First-principles data

- a-InGaZnO (In:Ga:Zn = 2:1:1), O atom (bonded to 2 In and 1 Zn at 1.92 to 2.11 Å), defect-free quenched configuration #4: HSE06 on r²SCAN geometries (remark: such values missed their lab check; a learned potential made the glass) ¹⁷O quadrupolar coupling constant C_Q 4.24 MHz
- Nb_Hf at the 180° domain wall on (010) in polar orthorhombic HfO2 (space group Pca2_1), tetragonal order retained and polar layers in registry across the DW, defect charge +1, site (0, 0, 0) of the nonpolar reference cell, 1 defect/53 Å² of DW: r²SCAN on r²SCAN+rVV10 geometries (remark: not checked against measurements; uncorrected for its images' field, which can attract the wall) trapping energy of the defect at the domain wall, positive if attractive 0.242 eV, magnitude of the energy change of the defect from one domain to the other 0.000 eV
- the gas-phase ligand exchange Rh(CH2CHCH2)3 + BH3 → RhH(CH2CHCH2)2 + BH2CH2CHCH2: PBE0-D3(BJ)//ωB97X-D3(BJ) (remark: not checked against measurements; a lower saddle may exist) relative enthalpy ΔH of the singlet TS in step 2 of 2 at 298 K (separated reactants as zero) -34.2 kJ/mol
- gaseous MgCl(OH), name: chloro(hydroxo)magnesium: binary-encounter-Bethe (BEB) theory on Hartree-Fock orbitals with an ωB97M-V threshold (remark: not checked against measurements) total electron impact ionisation cross-section at 100 eV 7.44 Å², total electron impact ionisation cross-section at 200 eV 5.81 Å², total electron impact ionisation cross-section at 500 eV 3.37 Å², total electron impact ionisation cross-section at 1000 eV 2.03 Å²
- zirconium(III) nitride (ZrN) [Fm-3m, #225], under uniaxial tension along [100], all other stress components relaxed: r2SCAN meta-GGA true stress at 1% elongation 4.69 GPa, true stress at 2.5% elongation 10.9 GPa, true stress at 5% elongation 19.1 GPa, true stress at 7.5% elongation 25.0 GPa
- Rh(100) surface carrying 27.9 adsorbed oxygen atoms per nm², with no termination before adsorption, removal of one surface atom as Rh(g), lateral cell area of 1.15 nm²: RPBE//r²SCAN+rVV10 (remark: not checked against measurements; a rebuilt layer, which a real surface needn't reach; an upper bound) removal energy at the easiest site found, with any ligands taken from the surface 5.51 eV
- hexagonal gallium mononitride, Ge atom occupying a N lattice site, charge +2, spin 3/2, about C3v symmetry, nucleus: Ga with 4 N at 1.95 to 1.96 Å, 3.31 Å from the atom with the most spin: PBEsol on HSE06 geometries (remark: the isotropic part lacks core polarization) gallium-69 contact hyperfine constant -4.02 MHz, Ga-69 dipolar hyperfine constant A_dip (A∥ = A_iso + 2A_dip) 0.01 MHz
- cristobalite-like GeSe2 [I-42d], Zn on Ge's site: DD-RSH-CAM (2−/0) transition level above the valence band 1.31 eV, (2−/0) transition level below the conduction band 1.56 eV
- H2O* -> OH* + H* on RhSi(011) with the MnP structure, Si-terminated, in the b < a < c setting: rev-vdW-DF2 O-H bond length in the transition state (breaking bond) 1.26 angstrom, transition-state imaginary-mode wavenumber with immobile slab atoms, sign dropped 1182 cm^-1, q_Bader(ads) at the TS -0.34 e, zero-point vibrational energy correction to the forward reaction barrier -0.16 eV
- aqueous conversion of [Cu(C3H4N2)(OH)] (linear, singlet, ligand bound by 1 ring N, protonated at ring N) to [Cu(C3H3N2)(H2O)2] (T-shaped, singlet, ligand bound by 1 ring N), balanced by liquid water; ligand, in any protonation state: imidazole: r²SCAN-D4/SMD//B3LYP-D4 with no outer waters (remark: not checked against measurements) change in standard Gibbs free energy at 25 °C 38.8 kJ/mol
- Hf0.5Zr0.5O2 (polar orthorhombic Pca2₁) doped with Y on 18.8% of the cation sublattice and charge-balanced by vacancies on 4.69% of O sites, 0 GPa, Hf13Zr13Y6O61 quasirandom supercell, single configuration: HSE06 hybrid DFT (remark: not checked against measurements; the polar phase is strongly distorted; a more distorted form of the stress-free polar phase is lower) average high-frequency dielectric constant ε∞ 4.34
- molybdenum (Mo) [Im-3m, #229], nitrogen atoms inserted at random interstitial positions, c = 3.0/100 per lattice site: GGA-PBEsol smallest nearest-neighbour separation between nitrogen atoms 3.03 angstrom, minimum N–Mo nearest-neighbor distance 1.94 angstrom, smallest nearest-neighbour separation between molybdenum atoms 2.47 angstrom